Computed values

## PaPb₂Cs₃O₆ in P3̄m1, trigonal
r²SCAN results
number of 6d electrons per protactinium atom in filled states: 1.8
mean energy of the filled protactinium 6d states measured from the valence band edge: -2.60 eV
number of 5f electrons per protactinium atom in filled states: 1.5
mean energy of the filled protactinium 5f states measured from the valence band edge: -1.57 eV
number of 2p electrons per oxygen atom in filled states: 4.9
mean energy of the filled oxygen 2p states measured from the valence band edge: -1.61 eV

## NaBeCl3 in P-1
r²SCAN+rVV10 results
number of 3p electrons per chlorine atom in filled states: 5.5
mean energy of the filled chlorine 3p states measured from the valence band edge: -1.32 eV

## Ba₂CsI₅ in Immm, orthorhombic
r²SCAN+rVV10 results
number of 5p electrons per cesium atom in filled states: 6.0
mean energy of the filled cesium 5p states measured from the valence band edge: -7.87 eV
number of 5p electrons per barium atom in filled states: 6.0
mean energy of the filled barium 5p states measured from the valence band edge: -12.37 eV
number of 5p electrons per iodine atom in filled states: 5.7
mean energy of the filled iodine 5p states measured from the valence band edge: -1.37 eV

## KUO2(SO4)(OH)·H2O in P21/c
r²SCAN results
number of 1s electrons per hydrogen atom in filled states: 0.3
mean energy of the filled hydrogen 1s states measured from the valence band edge: -6.39 eV
number of 3p electrons per sulfur atom in filled states: 1.2
mean energy of the filled sulfur 3p states measured from the valence band edge: -5.85 eV
number of 2p electrons per oxygen atom in filled states: 4.7
mean energy of the filled oxygen 2p states measured from the valence band edge: -2.59 eV

## C₅H₇ClNO₄PZn in P2₁/c, monoclinic
r²SCAN+rVV10 results
number of 2p electrons per nitrogen atom in filled states: 3.5
mean energy of the filled nitrogen 2p states measured from the valence band edge: -6.39 eV
number of 1s electrons per hydrogen atom in filled states: 0.6
mean energy of the filled hydrogen 1s states measured from the valence band edge: -5.94 eV
number of 3d electrons per zinc atom in filled states: 10
mean energy of the filled zinc 3d states measured from the valence band edge: -3.83 eV

## MgBa₂ in P4/mmm, tetragonal
r²SCAN results
number of 5p electrons per barium atom in filled states: 6.0
normalized first moment of the occupied Ba 5p projected density of states about EF: -14.54 eV

## VBiTlCl₆ in P3̄1c, trigonal
r²SCAN+U+rVV10 results
number of 6s electrons per thallium atom in filled states: 2.0
mean energy of the filled thallium 6s states measured from the valence band edge: -4.21 eV
number of 6p electrons per thallium atom in filled states: 0.7
number of 6s electrons per bismuth atom in filled states: 2.0
mean energy of the filled bismuth 6s states measured from the valence band edge: -10.50 eV
number of 6p electrons per bismuth atom in filled states: 1.8

## WO₃ in P2₁2₁2₁, orthorhombic
r²SCAN results
number of 5d electrons per tungsten atom in filled states: 3.0
mean energy of the filled tungsten 5d states measured from the valence band edge: -4.31 eV
number of 2p electrons per oxygen atom in filled states: 4.8
mean energy of the filled oxygen 2p states measured from the valence band edge: -2.66 eV

## Au₂Pd₆Hf in P4₂/mnm, tetragonal
r²SCAN results
number of 5d electrons per hafnium atom in filled states: 2.7
normalized first moment of the occupied Hf 5d projected density of states about EF: -3.48 eV
number of 4d electrons per palladium atom in filled states: 9.3
normalized first moment of the occupied Pd 4d projected density of states about EF: -2.60 eV
number of 5d electrons per gold atom in filled states: 9.6
normalized first moment of the occupied Au 5d projected density of states about EF: -4.66 eV

## GaZrAu₂ in I4/mmm, tetragonal
r²SCAN results
number of 5d electrons per gold atom in filled states: 9.6
normalized first moment of the occupied Au 5d projected density of states about EF: -5.24 eV
number of 4d electrons per zirconium atom in filled states: 3.1
normalized first moment of the occupied Zr 4d projected density of states about EF: -2.91 eV
number of 4s electrons per gallium atom in filled states: 1.3
normalized first moment of the occupied Ga 4s projected density of states about EF: -6.62 eV

## HgZnTe2 in Pmc21
r²SCAN+rVV10 results
number of 5p electrons per tellurium atom in filled states: 4.9
mean energy of the filled tellurium 5p states measured from the valence band edge: -2.56 eV

## Y₃DyLi₄S₈ in R3̄m, rhombohedral
r²SCAN results
number of 5d electrons per dysprosium atom in filled states: 1.8
number of 4d electrons per yttrium atom in filled states: 1.8
number of 3p electrons per sulfur atom in filled states: 4.9
mean energy of the filled sulfur 3p states measured from the valence band edge: -1.77 eV